First-principles data

compound  theory  remark  segregation energy from the same defect in bulk RhAl (negative if bound) [eV]
diffusion of the pair of substitutional Ru and a vacancy on Rh sites along the Σ3 (112)[1-10] symmetric tilt grain boundary in CsCl-type RhAl  RPBE  not checked against measurements  -0.03